{"compound": "MgLa2TiO6", "space_group": "P21/c", "system": "at 9 GPa", "method": "GGA-PBE", "hole mass (harmonic mean over directions) [m_e]": 1.142}
{"compound": "CoCu2SiS4", "space_group": "I-42m", "system": "+1.6% (001) biaxial strain, out-of-plane dimension fixed", "method": "GGA-PBEsol", "density of states within about 0.4 eV of the Fermi level [states/eV per atom]": 0.429, "largest spin moment on one atom [μB]": 1.942, "energy relative to the unstrained cell [meV/atom]": 4.299}